First-principles data

r2SCAN meta-GGA predicts that RuNbN₂ (ruthenium niobium nitride) [P6̄m2, no. 187] has a calculated bandgap energy of 0.00 eV.
HSE06@PBE gives Sr₂AsI [R3̄m, no. 166] a calculated bandgap energy of 2.12 eV.